First-principles data

glassy InGaZnO$_{4}$, O atom (bonded to 2 In and 1 Ga; 2.43 Å from the defect) at interstitial H (charge -1; as a hydroxyl; nearest metals Ga at 2.5 Å, In at 2.6 Å, Zn at 2.8 Å, Zn at 2.9 Å and In at 3.1 Å) by r2SCAN (remark: such values missed their lab check; a learned potential made the glass; it may ionize in a larger cell; metals trap two of the electrons, and in HSE06 such forms are almost never as stable as charge +1) → C_Q (e²qQ/h) of ¹⁷O 3.34 MHz, electric field gradient asymmetry parameter 0.58
amorphous In-Ga-Zn oxide (In:Ga:Zn = 3:1:1), O atom (bonded to 4 In; 3.87 Å from the defect) at an O vacancy (charge 0; the missing O was bonded to 3 In and 1 Ga; nearest metals In at 2.1 Å, In at 2.1 Å, Ga at 2.2 Å, In at 2.4 Å and In at 2.6 Å) by HSE06 on r²SCAN geometries (remark: such values missed their lab check; a learned potential made the glass; it may ionize in a larger cell) → C_Q (e²qQ/h) of ¹⁷O -2.24 MHz
a-In–Ga–Zn–O with cation ratio In:Ga:Zn = 2:1:1, O atom (bonded to 2 In and 1 Zn at 1.89 to 2.14 Å), pristine, quenched model 1 by r²SCAN with semicore states (remark: such values missed their lab check; a learned potential made the glass) → C_Q (e²qQ/h) of ¹⁷O 4.43 MHz
a-In–Ga–Zn–O with cation ratio In:Ga:Zn = 1:1:2, O atom (bonded to 2 In and 2 Zn at 1.99 to 2.31 Å), pristine, quenched model 5 by HSE06 on r²SCAN geometries (remark: such values missed their lab check; a learned potential made the glass) → C_Q (e²qQ/h) of ¹⁷O 1.33 MHz
a-In–Ga–Zn–O with cation ratio In:Ga:Zn = 2:2:1, O atom (bonded to 1 In and 2 Ga; to 1 In and 3 Ga without the defect; 3.03 Å from the defect) at interstitial H (charge -1; as a hydroxyl; nearest metals In at 2.6 Å, Ga at 2.7 Å, In at 2.8 Å, In at 2.9 Å and In at 2.9 Å) by r2SCAN (remark: such values missed their lab check; a learned potential made the glass; the structure isn't a minimum in HSE06; metals trap two of the electrons, and in HSE06 such forms are almost never as stable as charge +1; includes a lasting rearrangement of the glass) → C_Q (e²qQ/h) of ¹⁷O 3.91 MHz, electric field gradient asymmetry parameter 0.70